DFT results

Task: estimate the r2SCAN with HSE06's shift result for amorphous Sn8Ge29Se42S21 (remark: a learned potential made the glass).
Answer: refractive index at 1550 nm 2.498

Task: estimate the r2SCAN+rVV10 result for amorphous 60Al2O3·40SrO (remark: a learned potential made the glass).
Answer: ρ 3.390 g/cc, E-modulus 94.7 GPa, average number of nearest neighbors per cation 4.84, bond length averaged over all bonds 2.054 angstrom and energy of formation ΔE_f -3.25 eV per atom

Task: estimate the r2SCAN result for amorphous As19Te35Se41S5 (remark: a learned potential made the glass).
Answer: static dielectric constant 19.0

Task: estimate the r2SCAN with HSE06's shift result for amorphous In12Ge17Te71 (remark: a learned potential made the glass; this method failed a lab check: Tauc gap, between like materials).
Answer: calculated optical band gap (Tauc) 0.698 eV